Computed values

crystal	space group	functional	result
Ba1 Bi1 Na1	P6̄2m	r²SCAN	crystal density 5.50 g/cm^3; energy relative to the most stable decomposition products -76 meV/atom; atomization energy per atom 2.77 eV per atom
CuZn2GaS4	I-42m	HSE	theoretical Eg 2.6 eV